At the SevenNet-0 (machine-learned potential) level, TiNb7 (P2/m, no. 10) shows a formation energy of 0.01 eV per atom.